Calculated properties

Be2SeTe (I-42d) was studied in r²SCAN, where its relative permittivity ε$_r$ (electronic contribution, averaged over directions) equals 6.320, its mean long-wavelength refractive index equals 2.514 and its birefringence (n$_e$ − n$_o$) equals 0.004. Within r2SCAN+D3(BJ)-ATM, indium tantalate (InTaO$_4$) (P2$_1$/c) is found to have a relative permittivity ε$_r$ (electronic contribution, averaged over directions) of 4.633 and a mean long-wavelength refractive index of 2.153. Within r²SCAN, CaSiGeO$_5$ (C2/c) is found to have a relative permittivity ε$_r$ (electronic contribution, averaged over directions) of 3.266 and a mean long-wavelength refractive index of 1.807. HfCu$_2$BaS$_4$ (I222) was studied in AK13, where its relative permittivity ε$_r$ (electronic contribution, averaged over directions) equals 5.207 and its mean long-wavelength refractive index equals 2.282. Zn$_3$Hg$_2$MgS$_6$ (P3m1) was studied in PBEsol (remark: doubtful), where its relative permittivity ε$_r$ (electronic contribution, averaged over directions) equals 6.844 and its mean long-wavelength refractive index equals 2.616. Within r²SCAN, RbNaCdSnCl6 (R3) is found to have a relative permittivity ε$_r$ (electronic contribution, averaged over directions) of 3.382, a mean long-wavelength refractive index of 1.839 and a birefringence (n$_e$ − n$_o$) of -0.040. Cs$_2$H$_4$AsP (Imm2) was studied in r2SCAN+D3(BJ), where its relative permittivity ε$_r$ (electronic contribution, averaged over directions) equals 3.728 and its mean long-wavelength refractive index equals 1.931. KNaLiAlH6 (F-43m) was studied in PBEsol, where its relative permittivity ε$_r$ (electronic contribution, averaged over directions) equals 3.741, its mean long-wavelength refractive index equals 1.934 and its birefringence (n$_e$ − n$_o$) equals 0.000. Within PBEsol, AlIn$_3$Sc$_2$N$_6$ (Cmmm) (remark: doubtful) is found to have a relative permittivity ε$_r$ (electronic contribution, averaged over directions) of 9.199 and a mean long-wavelength refractive index of 3.033. Within PBEsol, SnInLiTe$_3$Se (P1) (remark: doubtful) is found to have a relative permittivity ε$_r$ (electronic contribution, averaged over directions) of 10.23 and a mean long-wavelength refractive index of 3.198. CdMgLi$_2$As$_2$ (P$\bar{4}$m2) was studied in PBEsol (remark: doubtful), where its relative permittivity ε$_r$ (electronic contribution, averaged over directions) equals 10.60 and its mean long-wavelength refractive index equals 3.256. Within PBEsol, Zn$_3$Cd$_2$S$_2$Se$_3$ (R3m) (remark: doubtful) is found to have a relative permittivity ε$_r$ (electronic contribution, averaged over directions) of 7.213 and a mean long-wavelength refractive index of 2.686.